Calculated properties

Task: estimate the r²SCAN on HSE06 geometries result for niobium incorporated on the zirconium sublattice paired with interstitial hydrogen in m-zirconium(IV) oxide (charge +1, spin 1/2, about C1 symmetry, nucleus: O with 1 H at 1.93 Å, 1 Nb at 2.05 Å and 2 Zr at 2.10 to 2.16 Å, 2.05 Å from the atom with the most spin).
Answer: eQV_zz/h at the ¹⁷O nucleus -1.53 MHz and Voronoi spin population of the atom 0.031 electrons

Task: estimate the r²SCAN on HSE06 geometries result for palladium incorporated on the hafnium sublattice in monoclinic hafnium(IV) oxide [P21/c] (charge +1, spin 1/2, about C1 symmetry, nucleus: O with 1 Pd at 1.97 Å and 3 Hf at 2.16 to 2.30 Å, 3.97 Å from the atom with the most spin).
Answer: eQV_zz/h at the ¹⁷O nucleus -6.83 MHz and Voronoi spin population of the atom 0.001 electrons

Q: What does r²SCAN on HSE06 geometries give for carbon incorporated on the oxygen sublattice paired with scandium incorporated on the hafnium sublattice in hafnium zirconate (HfZrO4) [Pc] (polar orthorhombic phase, Hf and Zr in alternate (001) planes, charge 0, spin 1/2, on the O site with 2 Hf and 1 Zr at a mean 2.11 Å, about C1 symmetry, nucleus: O with 1 C at 1.39 Å, 1 Sc at 2.05 Å and 1 Zr at 2.12 Å, 1.39 Å from the atom with the most spin) (remark: this charge is never the stable one)?
A: The eQV_zz/h at the ¹⁷O nucleus is -6.91 MHz and the Voronoi spin population of the atom is 0.145 electrons.

Task: estimate the DD-PBE0 on HSE06 geometries result for sulfur incorporated on the oxygen sublattice in B1 magnesium monoxide (charge +3, spin 1/2, about C1 symmetry, nucleus: O with 6 Mg at 2.08 to 2.17 Å, 3.35 Å from the atom with the most spin) (remark: this charge is never the stable one; the sign means little, as η is near 1).
Answer: eQV_zz/h at the ¹⁷O nucleus 0.84 MHz